Q: What does transition-state theory on rev-vdW-DF2//r²SCAN+rVV10 (no better than guessing on published processes) give for the initial uptake of dicarbonyl(cyclopentadienyl)(ethyl)ruthenium after the inhibitor bis(dimethylamino)dimethylsilane (100 Pa; a full layer wherever it stays) on bare Ru(0001) against SiOCH (modelled by methylated amorphous SiO2 with 2.8 Si-CH3 and 1.4 OH per nm²) (precursor pressure of 10 Pa) (remark: this method missed its lab check on sticking probabilities; first steps on ideal surfaces, not a film's selectivity; one patch of a glass that a learned potential made; the slab may have a lower form; this approach missed its lab check on selectivity; uptake on Ru(0001) may be too high)?
A: The base-10 logarithm of the uptake rate on Ru(0001) relative to SiOCH at 150 °C is 7.0, the base-10 logarithm of the uptake rate on Ru(0001) relative to SiOCH at 250 °C is 4.8 and the base-10 logarithm of the uptake rate on Ru(0001) relative to SiOCH at 350 °C is 3.7.